Computed values

Within DFT-r2SCAN, SiO$_{2}$ (Cmcm) is found to have a formation energy of -3.0 eV per atom. When SiO2 (alpha, P3121) is measured, the formation enthalpy is -910.94 kJ/mol, or -3.1471 eV/atom (298 K).
AgCu$_{2}$TeS (P2$_{1}$/m) was studied in DFT-r2SCAN, where its formation energy equals -0.1 eV per atom.